Computed values

Calculations on KGdTe$_{4}$ [#125] (at 600 K) with r²SCAN+rVV10 yield a phonon frequency below which 50% of the heat is carried for a grain size of 100 nm of 39 cm-1 and a phonon frequency below which 90% of the heat is carried for a grain size of 100 nm of 86 cm-1.
With r2SCAN meta-GGA, we obtain for Ga$_{2}$Ti$_{5}$N$_{3}$ [#166] a phonon energy ħω below which 50% of the resistivity ρ(77 K) arises of 21 meV.
With r²SCAN+rVV10, we obtain for Cs$_{3}$CdCl$_{5}$ [#140] (remark: without LO-TO splitting) a highest Γ-point phonon frequency of 277 cm-1.
With r2SCAN meta-GGA, we obtain for NbSb$_{3}$(PO$_{4}$)$_{6}$ [#146] a largest component of the Pockels tensor of 1.74 pm/V, a (n³r)_max of 10.0 pm/V and a max. EO figure of merit n³r/ε$_{r}$ (ε$_{r}$ parallel to the field) of 0.93 pm/V.